Simulation summary

With GGA-PBEsol, we obtain for a neutral vacant S site in a sheet of germanium monosulfide (GeS) (32-atom cell, Ge-rich) (remark: doubtful: it includes the strain energy of another functional's geometry) a formation energy E_f of 1.78 eV.
With GGA-PBEsol, we obtain for the neutral H interstitial in trigonal Ti3CN2 in P-3m1, trigonal (48-atom cell, from the pure elements) a formation energy E_f of 1.36 eV.
Calculations on a neutral vacant Nb site (site 2 of 2) in orthorhombic Nb2MoReS8 in Pmm2, orthorhombic (24-atom cell, from the pure elements) with PBE+D3(BJ) yield a formation energy E_f of 7.45 eV.
Calculations on neutral antisite Ti on the Mg sublattice (site 2 of 2) in rhombohedral Mg2TiGeO6 in R3, rhombohedral (40-atom cell, from the pure elements) with SevenNet-0 (machine-learned potential) yield a formation energy E_f of 0.59 eV.
With GGA-PBE, we obtain for a neutral vacant Ba site in perovskite barium stannate (40-atom cell, from the pure elements) a formation energy E_f of 8.52 eV.
With GGA-PBE, we obtain for a neutral vacant Ta site in rhombohedral Li2TaNbO6 in R3, rhombohedral (40-atom cell, from the pure elements) a formation energy E_f of 16.24 eV.
Calculations on a neutral O vacancy (site 6 of 6) in MgZnO2 in P3m1 (36-atom cell, from the pure elements) with MACE-MPA-0 (machine-learned potential) yield a formation energy E_f of 4.21 eV.
Calculations on a neutral W vacancy in WMoTe4 in P-6m2 (24-atom cell, from the pure elements) with r²SCAN (remark: doubtful: it includes the strain energy of another functional's geometry) yield a formation energy E_f of 2.56 eV.
With vdW-DF-C09, we obtain for a neutral F interstitial in Mo2Se3Te in P3m1 (24-atom cell, from the pure elements) (remark: doubtful: it includes the strain energy of another functional's geometry) a formation energy E_f of -0.27 eV.
With PET-MAD-S 1.6 (machine-learned potential), we obtain for a neutral vacant Te site (next to 6 Sb) in a sheet of GST124 (GeSb2Te4) (28-atom cell, from the pure elements) a formation energy E_f of 1.57 eV.
Calculations on a neutral native F interstitial in tetragonal potassium tetrafluoroaurate (KAuF4) in I4/mcm, tetragonal (24-atom cell, from the pure elements) with PBE+D3(BJ) (remark: doubtful: it includes the strain energy of another functional's geometry) yield a formation energy E_f of 0.26 eV.
Calculations on the neutral Li interstitial in rhombohedral yttrium orthoaluminate (YAlO3) in R3, rhombohedral (40-atom cell, from the pure elements) with PET-OMat-S (machine-learned potential) yield a formation energy E_f of -0.80 eV.